Q: What does r2SCAN give for hexagonal LaBeSi [P6₃/mmc]?
A: The mode Grüneisen parameter γ_i for the highest zone-centre optical mode is 1.41, the pressure coefficient of the highest zone-center phonon frequency is 8.86 cm⁻¹ per GPa, the maximum phonon frequency ω_max at the Gamma point (no NAC) is 520 1/cm, the pressure derivative of the highest Raman-active phonon frequency is 9.53 cm⁻¹ per GPa, the bulk modulus B under hydrostatic conditions is 83 GPa and the blueshift of the highest-frequency Raman-active mode under 1% linear compression is 23.7 1/cm.